DFT results

Task: estimate the B3LYP-D4/C-PCM with no outer waters result for the aqueous species Sn(C2H7NO)(OH)(H2O)⁺ (distorted seesaw, singlet, ligand bound by 1 alcohol OH and 1 amine N, protonated at coordinated alcohol O; ligand, in any protonation state: ethanolamine).
Answer: bond length d(Sn–N) to the amine donor 2.334 Å, length of the Sn–OH bond to the ligand's alcohol group 2.562 Å, Sn–O(hydroxide) bond distance 2.076 Å and tin–water bond length 2.545 Å